First-principles data

Ti7C3N4 (R-3m) | TM | D(E) averaged from about 0.4 eV below to about 0.4 eV above E_F 0.326 states/eV per atom
InPd5Se (P4/mmm, No. 123), Sn dopant on an In site (Sn_In), 1 in 4 | optB86b-vdW (remark: doubtful: it includes the strain energy of another functional's geometry) | substitution energy E_sub -0.02 eV
Pt9MnSc2 (P4/mmm, No. 123) | LDA | D(E) averaged from about 0.4 eV below to about 0.4 eV above E_F 0.725 states/eV per atom | near-E_F spin polarization 17.85 % | largest on-site spin moment 3.574 Bohr magnetons
SnSb3Te6 (Cm, No. 8) | LDA | computed bandgap 0.00 eV
Hf4CN3 (C2/m, No. 12), neutral C vacancy defect (Vac_C), 48-atom cell | HISS | D(E) averaged from about 0.4 eV below to about 0.4 eV above E_F 0.231 states/eV per atom
GeSb2Te4 (R3m, No. 160) | CAM-B3LYP | computed maximum bandgap in the neighbourhood of the Fermi energy 2.491 eV | computed ε(lowest unoccupied) − ε(highest occupied) 2.491 eV
Zn2HgTe3 (Cm, No. 8) | PBEsol | computed maximum bandgap in the neighbourhood of the Fermi energy 0.454 eV | computed ε(lowest unoccupied) − ε(highest occupied) 0.454 eV
VNi2Ga (I4/mmm), (100) surface, 3.9 Å film | HSEsol | work function φ 4.84 eV
PtHf6Se2 (P31m, No. 157), P dopant on a Se site (P_Se), 1 in 12 | GAM | D(E) averaged from about 0.4 eV below to about 0.4 eV above E_F 0.607 states/eV per atom
Ti2HfMoC4 (C2/m), (010) surface, 7.7 Å film | r2SCAN | ⟨d_NN⟩ 2.088 Å | film thickness measured between the outermost atomic centers 6.357 Å | closest atom–atom distance 2.022 Å
Sn3Ge3S4Se8, isolated sheet | WC | ionization energy 5.82 eV
(0 0 1)-oriented AgBa4Ge surface (C2/c, No. 15), 12.3 Å film | rev-vdW-DF2 (remark: doubtful: it includes the strain energy of another functional's geometry) | surface energy per unit area 0.49 J/m2
TiCrIr6 (P-6m2), Au substituting for Ir (site 2 of 2), 1 in 18 | r2SCAN+rVV10 | substitution energy E_sub 1.33 eV
MnCoPtAl (F-43m), neutral Al vacancy, 32-atom cell | PBEsol | D(E) averaged from about 0.4 eV below to about 0.4 eV above E_F 0.400 states/eV per atom | net spin magnetic moment per cell 37.12 Bohr magnetons | largest on-site spin moment 3.254 Bohr magnetons
GaInCdGeN4 (I-4, No. 82) | rSCAN | reciprocal of the direction-averaged inverse hole effective mass 0.275 m_0 | E_mix (ref. CdIn2GeN4 and CdGa2GeN4, both I-42m) -6.531 meV per atom
W3TaS5Te3 (Pm, No. 6), neutral Te vacancy defect (Vac_Te) (site 1 of 3), 24-atom cell, from the pure elements | HSE06 (remark: doubtful: it includes the strain energy of another functional's geometry) | energy of formation 2.42 eV
(0 1 0)-oriented BiY2SbO8 surface (Cmmm, No. 65), 10.8 Å film | mTASK | electron affinity 5.45 eV
Sn2ReMoS8 (P1, No. 1), Ge dopant on a Sn site (Ge_Sn) (site 1 of 2), 1 in 6 | optB88-vdW (remark: doubtful: it includes the strain energy of another functional's geometry) | substitution energy E_sub 0.18 eV
Ag2CdP2S6, neutral P-on-Ag antisite in a sheet, 33-atom cell | PBEsol (remark: doubtful) | ionization energy 5.17 eV
CrTe3Se8 (P-3m1) | rev-vdW-DF2 | elastic stiffness c13 23.26 GPa | elastic stiffness c33 31.92 GPa | elastic stiffness c44 15.00 GPa | largest on-site spin moment 2.511 Bohr magnetons | E_mix (ref. TeSe2 and CrSe2, both P-3m1) 20.79 meV per atom | Voigt-Reuss-Hill Poisson ratio ν_VRH 0.278
Sn2Ge7Si7 (Pm), Sb substituting for Sn (next to 3 Ge and 1 Si), 1 in 4 | PBEsol | substitution energy E_sub 0.37 eV
NiYb2BaO5, (100)-oriented film, about 7 Å thick, with Pt for the outermost Ni | PBEsol (remark: doubtful) | work function φ 3.80 eV
δ-AuSn (P63/mmc), Bi substituting for Au, 1 in 16 | BEEF-vdW | D(E) averaged from about 0.4 eV below to about 0.4 eV above E_F 0.396 states/eV per atom
Al5Ni3Pt2 (P4/mmm, No. 123), neutral Ni vacancy defect (Vac_Ni) (8-fold site), 40-atom cell | r2SCAN | mean outward displacement of first-shell atoms from the defect site -0.062 Å | largest displacement of a host atom 0.111 Å
Mn2CrSi (P4/mmm, No. 123) | PBEsol (remark: without LO-TO splitting) | highest-frequency Γ mode without LO–TO splitting 401 cm-1
AsP (R-3m), sheet, 2 layers | BEEF-vdW | ionization energy 6.19 eV
SrCuBi (R3m), (11-20) surface, 6.9 Å film | HSE06 (remark: doubtful: it includes the strain energy of another functional's geometry) | surface energy per unit area 0.68 J/m2
(1 1 1)-oriented Cs2PoAt6 surface (Fm-3m, No. 225), 13.8 Å film | r2SCAN | surface energy per unit area 0.07 J/m2
PtRhMnMg, (110)-oriented film, about 9 Å thick | MGGAC | work function φ 4.34 eV
Y4FeGa12 (Im-3m), neutral Ga vacancy (5-fold site), 34-atom cell | PBEsol | D(E) averaged from about 0.4 eV below to about 0.4 eV above E_F 0.422 states/eV per atom | near-E_F spin polarization -17.46 % | largest on-site spin moment 1.824 Bohr magnetons
(0 0 1)-oriented SnZr3 surface (Cmcm, No. 63), 7.7 Å film | r2SCAN | D(E) averaged from about 0.2 eV below to about 0.2 eV above E_F 1.282 states/eV per atom
GaNi5Se8 (I-4m2, No. 119) | r2SCAN | unit-cell parameter a 7.148 Å | cell parameter along the c axis 10.10 Å